DFT results

Pb3HfZr2S9 in Cmmm, No. 65 by GGA-PBE (remark: doubtful) => hole effective mass (harmonic mean over directions) 0.798 m0